According to a mean-field microkinetic model on rev-vdW-DF2 (worse than guessing on published processes), thermal ALD of Mo on Mo(111) from Mo(CH2CHCH2)Cp(CO)2, then NH3 (doses: 10 Pa for 2 s then 100 Pa for 10 s, with 5 s purges) (remark: this model missed its lab check; the precursor already loosens a ligand as it lands; the model has no sink for the precursor's carbon, so any that stays limits growth; saturation is unsure, as dense layers rebuild the surface; no growth of Mo, with solid MoC favoured; that may be false, as this functional puts deposition too far uphill) has a net Mo growth per cycle (300 °C) of 0.00 atoms/nm² and a net Mo growth per cycle (400 °C) of 0.00 atoms/nm².